Simulation summary

Task: estimate the AM05 result for Cd<sub>3</sub>MgO<sub>4</sub> (P3m1) (+1% uniaxial strain along [0001], other dimensions held).
Answer: energy relative to the unstrained cell 0.627 meV/atom and uniaxial stress, positive in tension 1.488 GPa

Q: What does PBE give for Ga<sub>2</sub>In<sub>2</sub>SeTe<sub>3</sub> (Fmm2) (-1.5% biaxial strain in the (001) plane)?
A: The energy relative to the unstrained cell is 2.378 meV/atom and the mean in-plane stress, positive in tension is -0.831 GPa.

Q: What does MACE-MPA-0 (machine-learned potential) give for Ga<sub>2</sub>InN<sub>2</sub>Sb (Imm2) (-1% biaxial strain in the (001) plane)?
A: The energy relative to the unstrained cell is 1.112 meV/atom and the mean in-plane stress, positive in tension is -1.056 GPa.

Task: estimate the SevenNet-l3i5 (machine-learned potential) result for CoNiTe2 (P-3m1) (+1% uniaxial strain along [0001]).
Answer: energy relative to the unstrained cell 0.790 meV/atom and uniaxial stress, positive in tension 1.404 GPa

Q: What does PBEsol give for TaVN2 (Imm2) (-3% uniaxial strain along [010])?
A: The energy relative to the unstrained cell is 23.85 meV/atom and the uniaxial stress, positive in tension is -26.70 GPa.

Q: What does MACE-MPA-0 (machine-learned potential) give for Ni<sub>3</sub>Mg<sub>2</sub>P (R-3m) (+0.5% uniaxial strain along [0001])?
A: The energy relative to the unstrained cell is 0.226 meV/atom and the uniaxial stress, positive in tension is 1.110 GPa.

Q: What does PET-MAD-S 1.6 (machine-learned potential) give for Ti<sub>2</sub>SiGe (Pmmm) (+3% biaxial strain in the (001) plane)?
A: The energy relative to the unstrained cell is 17.13 meV/atom and the mean in-plane stress, positive in tension is 5.460 GPa.

Q: What does vdW-DF-C09 give for HgMgSe<sub>2</sub> (R3m) (+0.8% biaxial strain in the (0001) plane)?
A: The energy relative to the unstrained cell is 0.902 meV/atom and the mean in-plane stress, positive in tension is 0.625 GPa.

Task: estimate the PET-OMat-S (machine-learned potential) result for Ti<sub>2</sub>Si<sub>3</sub>C<sub>5</sub> (R3m) (+1.2% biaxial strain in the (0001) plane).
Answer: energy relative to the unstrained cell 4.136 meV/atom and mean in-plane stress, positive in tension 4.662 GPa

Task: estimate the r2SCAN result for GeSc<sub>2</sub>Se<sub>2</sub>Te<sub>2</sub> (I-4m2) (-3.6% biaxial strain in the (001) plane, other dimensions held).
Answer: energy relative to the unstrained cell 37.61 meV/atom and mean in-plane stress, positive in tension -6.986 GPa

Task: estimate the PBEsol result for zinc-blende InP (F-43m) (+3.6% shear strain between [110] and [001]).
Answer: energy relative to the unstrained cell 4.486 meV/atom and shear stress 1.577 GPa

Q: What does EAM (force field) give for FePtNi6 (P4/mmm) (+0.5% biaxial strain in the (110) plane)?
A: The energy relative to the unstrained cell is 0.551 meV/atom and the mean in-plane stress, positive in tension is 1.570 GPa.